First-principles data

* wolframite InTaO4 (space group P2/c): G₀W₀@r2SCAN, before the exciton calculated G0W0 band gap without excitonic effects 5.71 eV